Simulation summary

According to MACE-MPA-0 (machine-learned potential), In6PAs5 (Pm) has a V/N of 29.1 Å³ per atom.